DFT results

crystal	symmetry	functional	remark	result
orthorhombic Rb₃GaBi₂	Ibam, no. 72	r2SCAN + SOC	-	r2SCAN gap with the coupling 0.00 eV
monoclinic HgAu₂Te₂	C2/m, no. 12	r2SCAN+rVV10	-	calculated band gap 0.1 eV
TaOCl2	C2/m	r2SCAN+rVV10	-	cohesive energy with spin-orbit coupling 5.48 eV/atom
trigonal Ba₃Mg₂	P3̄m1, no. 164	r²SCAN	-	states at the Fermi level per eV per atom of its element (Ba 5d) 1.11
orthorhombic Ba₄PI₃	Cmmm, no. 65	r2SCAN+rVV10	-	width of hyperbolic range 0.00 eV; mean interband ε2 from 800 to 2500 nm 5.4
orthorhombic Pd₆Ag₅Bi	Cmmm, no. 65	r²SCAN	-	volume 17 Å³/atom
NaAt·2H2O	P-1	r2SCAN+rVV10	-	electron mass (at 14° from a) 0.31 m_e; electron mass (at 14° from the normal to the ab plane) 0.33 m_e; electron mass (at 18° from b) 0.37 m_e
hexagonal ZrTiSbAs	P6₃mc, no. 186	r²SCAN	-	permittivity at 633 nm (ε1) 5.1; permittivity at 633 nm (ε2) 18
orthorhombic Rb₃AuSn₄	Pmmn, no. 59	r²SCAN	-	calculated least direct gap 1.01 eV; calculated band gap with spin-orbit coupling 0.76 eV
hexagonal TmAl₃C₃	P6₃/mmc, no. 194	HSE	4f levels left out	calculated band gap 0.7 eV
orthorhombic W₃Mo₁₃	Amm2, no. 38	r²SCAN	-	absorption of a small sphere in water (400 to 700 nm) 9.0 μm²/μm³; absorption of a small sphere in water (700 to 1350 nm) 4.8 μm²/μm³
cubic Fr₂KCrH₆	Fm3̄m, no. 225	HSE	-	calculated band gap 4.6 eV